DFT results

| formula | space group | case | theory | ionization energy [eV] |
|---|---|---|---|---|
| Tl6Si2O7 | P-3 | (10-10) surface | DFT (r2SCAN) | 4.4 |